Computed values

r2SCAN ΔSCF on r2SCAN+rVV10 geometries predicts that a surface W atom (bonded to 10 W, and to C and Zn of the adsorbate; 0.2 Å above the adsorbate-free surface's top heavy atom) beside intact adsorbed ZnEt2 on clean (110) surface of tungsten (adsorbed at a surface density of 0.88 × 10¹⁴ per cm²) (remark: its lab check passed, but had no case like this; at best metastable, as a reacted form is lower) has a W 4f7/2 core-level binding energy (CLBE, Fermi-level reference, aligned to one measured peak) of 31.20 eV, a tungsten 4f7/2 core-electron binding energy shift (ΔCEBE) from the same level in the substrate of -0.19 eV, an initial-state component of the W 4f7/2 binding energy shift with respect to the substrate line of -0.09 eV and a ΔBE_final(W 4f7/2) vs. substrate peak of -0.10 eV.